Formula; Space group; Functional; Hydrostatic pressure coefficient of the energy gap [meV/GPa]; Calculated V(dE_g/dV) [eV]; Calculated volume deformation potential of the minimum direct band gap [eV]; Modulus of hydrostatic compression [GPa]
TiAg2SrS4; I222; r2SCAN; -54.6; 2.49; 2.49; 45.6
InNaK2P2; Ibam; r2SCAN+rVV10; 127; -3.57; -3.84; 28.2